Computed values

PdTiSe4 (space group P2/m) | r²SCAN+rVV10 | E_f: -0.75 eV/atom
Tl2BeSnF6 (space group P1) | r2SCAN | mean atoms-in-molecules (AIM) charge on Tl: 0.86 e | mean atoms-in-molecules (AIM) charge on Be: 1.78 e | mean atoms-in-molecules (AIM) charge on Sn: 1.60 e | mean atoms-in-molecules (AIM) charge on F: -0.85 e
AgKC2 (space group P4/mmm, no. 123) | r²SCAN shifted to the HSE06 gap | n⊥c (λ = 589 nm): 1.75 | refractive index at 589 nm for light polarized along c: 2.24
CaTlBrCl2 (space group Cmcm, no. 63) | r²SCAN+rVV10 | mean atoms-in-molecules (AIM) charge on Tl: 0.74 e | mean atoms-in-molecules (AIM) charge on Ca: 1.58 e | mean atoms-in-molecules (AIM) charge on Br: -0.73 e | mean atoms-in-molecules (AIM) charge on Cl: -0.79 e
Pu2YI6 (space group C2/m, no. 12) | r²SCAN+rVV10 | mean atoms-in-molecules (AIM) charge on Y: 1.80 e | mean atoms-in-molecules (AIM) charge on Pu: 1.19 e | mean atoms-in-molecules (AIM) charge on I: -0.70 e
Mo5Ti (space group Cmmm, no. 65) | r2SCAN | 44 component of the elastic stiffness tensor in Voigt notation: 84.9 GPa | 55 component of the elastic stiffness tensor in Voigt notation: 76.6 GPa | 66 component of the elastic stiffness tensor in Voigt notation: 138 GPa
TiFe14Ga (space group Cmmm) | r2SCAN | net magnetic moment μ: 2.13 μB/atom
CsBiGeCl6 (space group P312) | r²SCAN+rVV10 | E_f: -1.37 eV/atom
Ag5Au5Zn2 (space group C2/m) | r2SCAN | reflectance at a wavelength of 450 nm: 56 % | reflectance at a wavelength of 550 nm: 86 % | reflectance at a wavelength of 633 nm: 91 % | reflectance at a wavelength of 650 nm: 91 %
monoclinic Co2Na2TeO6 | r²SCAN+U | distance to the convex hull: 0.0 meV per atom | density: 4.87 g/cm^3 | DFT+SOC formation energy: -1.544 eV/atom
Fe4MoTi (space group F-43m, no. 216) | r2SCAN | 11 component of the elastic stiffness tensor in Voigt notation: 276 GPa | 12 component of the elastic stiffness tensor in Voigt notation: 107 GPa | 44 component of the elastic stiffness tensor in Voigt notation: 106 GPa
Y2Bi4S9 (space group P-3c1) | r²SCAN+rVV10 | Y 4d orbital occupancy per atom: 1.7 | Bi 6s orbital occupancy per atom: 2.0 | DOS-weighted average of E − E_VBM over occupied Bi 6s states: -10.23 eV | Bi 6p orbital occupancy per atom: 2.1 | S 3p orbital occupancy per atom: 4.7 | DOS-weighted average of E − E_VBM over occupied S 3p states: -2.49 eV
Ca2Ba3Sb3 (space group P63/mcm, no. 193) | r²SCAN+rVV10 | mean atoms-in-molecules (AIM) charge on Ba: 1.11 e | mean atoms-in-molecules (AIM) charge on Ca: 1.39 e | mean atoms-in-molecules (AIM) charge on Sb: -1.94 e
Zn5Ag2Ru (space group I4/mmm, no. 139) | r2SCAN | ħω_p: 4.71 eV | square root of the mean-square Fermi velocity: 6.09 ×10⁵ m/s | product of resistivity and mean free path: 15.1 ×10⁻¹⁶ Ω m² | lowest Drude plasma frequency: 4.07 eV | ωp,max: 5.00 eV | resistivity–mean free path product along the best axis: 13.7 ×10⁻¹⁶ Ω m²
Ba2HfZrSe6 (space group Fm-3m) | r²SCAN + spin-orbit coupling | valence-band split-off energy: 0.22 eV | valence-band spin splitting Δv: 0.00 meV | valence-band spin-splitting coefficient α: 0.00 eV Å | conduction-band split-off energy: 0.13 eV | conduction-band spin splitting: 0.00 meV
Ga6Zr2Sc (space group P6/mmm, no. 191) | r2SCAN | bulk resistivity times mean free path along the axis where the product is largest: 28.5 ×10⁻¹⁶ Ω m²